First-principles data

According to r²SCAN+rVV10, an unsupported (0001) nanosheet of 7 cation layers taken from the wurtzite polymorph of AlN (P6_3mc) (2×2 cell, with 3 × (OH⁻ added on the positive face and H⁺ added on the negative face), doped with 1 In for Al per 33 Å² cell, dopants in the middle layers) (remark: not checked against measurements) has a mean change on doping in the bond vectors of cation layer 1 (counted from the polarization's positive face) of 0.01 Å, a mean change on doping in the bond vectors of cation layer 2 (counted from the polarization's positive face) of 0.02 Å, a mean change on doping in the bond vectors of cation layer 3 (counted from the polarization's positive face) of 0.07 Å, a mean change on doping in the bond vectors of cation layer 4 (counted from the polarization's positive face) of 0.11 Å, a mean change on doping in the bond vectors of cation layer 5 (counted from the polarization's positive face) of 0.05 Å and a mean change on doping in the bond vectors of cation layer 6 (counted from the polarization's positive face) of 0.01 Å.
According to r²SCAN+rVV10, a vacuum-separated HfO2 (101) slab containing 6 cation planes and constructed from the tetragonal structure (space group P42/nmc) (indexed on a 3.6 × 3.6 × 5.2 Å cell, bare, doped with 2 La for Hf and 1 O vacancy per 45 Å² cell, dopants in the second cation layer) (remark: not checked against measurements; the doped film is only metastable) has a mean change on doping in the bond vectors of cation layer 1 (counted from the face near the dopants) of 0.53 Å, a mean change on doping in the bond vectors of cation layer 2 (counted from the face near the dopants) of 0.43 Å, a mean change on doping in the bond vectors of cation layer 3 (counted from the face near the dopants) of 0.17 Å, a mean change on doping in the bond vectors of cation layer 4 (counted from the face near the dopants) of 0.07 Å, a mean change on doping in the bond vectors of cation layer 5 (counted from the face near the dopants) of 0.04 Å and a mean change on doping in the bond vectors of cation layer 6 (counted from the face near the dopants) of 0.02 Å.
According to r²SCAN+rVV10, a free-standing (111) film of 6 cation layers cut from cubic (fluorite, Fm-3m) CeO2 (1×2 cell, bare, doped with 2 Gd for Ce and 1 O vacancy per 102 Å² cell, dopants in the middle layers) (remark: not checked against measurements) has a mean change on doping in the bond vectors of cation layer 1 (counted from the surface, mean of both faces) of 0.01 Å, a mean change on doping in the bond vectors of cation layer 2 (counted from the surface, mean of both faces) of 0.06 Å and a mean change on doping in the bond vectors of cation layer 3 (counted from the surface, mean of both faces) of 0.13 Å.
At the r²SCAN+rVV10 level, a vacuum-separated HfO2 (100) slab containing 6 cation planes and constructed from the non-centrosymmetric orthorhombic structure (space group Pca2_1) (polar axis c, 1×2 cell, bare, doped with 1 Nb for Hf and 1 N for O per 51 Å² cell, dopants in the middle layers) (remark: not checked against measurements; the doped film is only metastable) shows a mean change on doping in the bond vectors of cation layer 1 (counted from the surface, mean of both faces) of 0.02 Å, a mean change on doping in the bond vectors of cation layer 2 (counted from the surface, mean of both faces) of 0.04 Å and a mean change on doping in the bond vectors of cation layer 3 (counted from the surface, mean of both faces) of 0.07 Å.